Simulation summary

Crystal & Space group & Functional & Excess enthalpy over a mechanical mixture of Fm$\bar{3}$m MgO and Fm$\bar{3}$m CuO [meV/atom] \\
\hline
Mg$_3$CuO$_4$ & Pm$\bar{3}$m, no. 221 & RPA@r²SCAN & 2.315 \\